Calculated properties

crystal  system  method  remark  result
amorphous Ga2O3 (a-Ga2O3)  O vacancy holding one H (charge 0; as H on metal; the missing O was bonded to 3 Ga; nearest metals Ga at 1.8 Å, Ga at 2.0 Å, Ga at 2.2 Å, Ga at 3.2 Å and Ga at 3.3 Å)  LAK on r2SCAN geometries  not checked against measurements; a learned potential made the glass; this form is never the stable one in HSE06  root-mean-square width of the entire electron spin resonance spectrum arising from indium, gallium and hydrogen hyperfine interactions 194.1 mT; RMS field spread σ_B of the whole In, Ga and H EPR hyperfine pattern about its center of gravity (largest single-nucleus contribution excluded) 18.3 mT; spin participation number divided by the number of atoms in the cell (N ≈ 180) 0.020
Si(OEt)4 adsorbed on β-Si3N4(0001) with 6.0 OH and 6.0 NH per nm²  non-dissociative adsorption, θ = 0.67 nm⁻²  RPBE-D3//r2SCAN+rVV10  not checked against measurements; the surface is metastable, as it has a lower form  E_ads (negative for stable adsorption) -0.95 eV
clean 2×1-reconstructed Si(001) surface  gain peak (mostly the Si-H stretch of SiH bonded to three Si) in the infrared difference spectrum (after less before, reacting groups only, field normal to the surface, 20 cm-1 line width) of the step SbH3(g) → SbH2* + H* (at the two atoms of one dimer (bare Si and bare Si)), lateral cell size 2.4 nm²  r2SCAN+rVV10  the product may have lower forms  harmonic normal-mode frequency 2162 cm^-1
SiH3 adsorbed on the Rh(111) surface precovered with 9.9 × 10^14 Si atoms/cm²  simulation cell of 1.01 nm² in the surface plane  optB88-vdW//rev-vdW-DF2  the same calculation in rev-vdW-DF2 missed its lab check on clean surfaces  formation energy referenced to gas-phase SiH4 and H2 -0.78 eV
isolated Ga⁰–Pd⁰ atom pair  most stable electronic state found, E = 0 for the dissociated atoms  scalar-relativistic PBE0  not checked against measurements  energy relative to the separated atoms at R = 1.3 Å 36.80 eV; energy relative to the separated atoms at R = 1.4 Å 21.88 eV; energy relative to the separated atoms at R = 1.5 Å 12.48 eV; energy relative to the separated atoms at R = 1.6 Å 6.539 eV; energy relative to the separated atoms at R = 1.8 Å 0.462 eV; energy relative to the separated atoms at R = 2 Å -1.772 eV
gas-phase dissociative ionization e⁻ + Ta(NEt)H3 → Ta(NEt)H2⁺ + H + 2 e⁻  -  CCSD(T)//ωB97X-D3(BJ)  not checked against measurements  thermochemical reaction threshold ΔE(0 K) 10.40 eV
an extra Al atom in amorphous Ir45Ta55  relaxed from the largest voids, mean over sites  PBEsol on r2SCAN geometries  not checked against measurements; a learned potential made the glass  heat of solution relative to bulk Al -0.57 eV; E_sol(TS) of the lowest-barrier hop, ref. bulk Al 0.88 eV
the gas-phase reaction BPh3 → BPh2 + Ph  -  PBE0-D3(BJ)  not checked against measurements  BDE_298 474.3 kJ mol⁻¹; entropy of reaction, ΔS_rxn (T = 298 K, P = 1 bar) 217 J/(mol K)
one Ge atom in Ru(10-10) (substitutional site, top surface layer)  -  rev-vdW-DF2  -  height h of Ge above the top atoms of the bare surface 0.07 Å; deviation of the germanium atom from the regular lattice position 0.07 Å; r(Ge–nearest Ru) 2.63 Å; Ge Bader charge 0.09 e; max. host atom displacement 0.08 Å
the gas-phase reaction As(OtBu)3 + NH3 → As(NH2)(OtBu)2 + tBuOH  -  r2SCAN-D4//PBE0-D3(BJ)  not checked against measurements  enthalpy of reaction at 298 K 26.6 kJ mol⁻¹
Sb_6 adsorbed on F-covered α-cristobalite SiO2(101) (4.9 F/nm²)  putative global minimum, unreacted with the surface  HSE06+D3(BJ)//r2SCAN+rVV10  the same calculation in r2SCAN+rVV10 missed its lab check  average adatom–adatom binding energy per atom of the cluster, isolated-adatom reference (positive = attractive) 2.15 eV; E_bind per atom, free-atom reference (positive = stable) 2.40 eV; dissociation energy into adsorbed 4-atom and 2-atom clusters 1.52 eV
ZrO2:(Y,Ta) in the polar Pca2₁ phase, on 6.25% and 6.25% of cation sites respectively  uniform cation-plane-crossing switching path through Pbcm (oxygen crosses), (001) film, ε_biax = -2%, one quasirandom Zr28Y2Ta2O64 cell  r2SCAN meta-GGA  not checked against measurements  ferroelectric switching barrier 124.8 meV per formula unit; energy of the switched state relative to the initial state, with the dopant sites unchanged -0.3 meV per formula unit; switched charge density along c divided by two (P_s) 66.0 μC/cm2
the gas-phase ion-pair formation e⁻ + TaCl(OEt) → TaCl⁻ + OEt⁺ (rearranged) + e⁻  -  PBE0-D3(BJ)//ωB97X-D3(BJ)  not checked against measurements; a ground state's spin is unsure  thermochemical reaction threshold ΔE(0 K) 10.53 eV
bare TiSi2 (001) substrate (C54 phase)  surface Si atom (bonded to 2 Si and 4 Ti, and to C of the adsorbate; 0.1 Å above the adsorbate-free surface's top heavy atom) beside intact adsorbed EtCOOH, at a coverage of 0.64/nm²  r2SCAN ΔSCF on r2SCAN+rVV10 geometries  its lab check passed, but had no case like this; the thin slab distorts; the surface is metastable, as it has a lower form; a bond of the surface opens  Si 2p3/2 binding energy (referenced to the Fermi level, calibrated to one measured line) 99.31 eV; Si 2p3/2 binding energy shift relative to the substrate peak 0.34 eV; Si 2p3/2 initial-state shift vs. the substrate line 0.29 eV; final-state term of ΔE_B(Si 2p3/2) relative to the substrate peak 0.05 eV
the reactant complex of the gas-phase protolysis BCl3 + HCOOH → BCl2OCHO + HCl  singlet  PBE0-D3(BJ)//ωB97X-D3(BJ)  not checked against measurements  ΔH_298 with respect to the isolated reactants -43.2 kJ mol⁻¹
a Si vacancy near the interface of SiO2 on Si(001) under 1.5% biaxial tension  2.1 Å into the Si from interface 1, at a site bonded to 4 Si  HSE06 hybrid DFT  one site in one model; a metastable level; the defect moves or rebonds away from this site; includes a wider rearrangement of the stack; this method missed its lab check; includes rebonding  offset ΔQ of the potential energy minima in the configuration coordinate diagram, +2/+1 5.4 amu^½ Å